Calculated properties

LaScAs2Te2 (space group Pmn21) by hybrid DFT (HSE06) => energy of mixing from ScAsTe and LaAsTe in the Pnma structure 17.18 meV/atom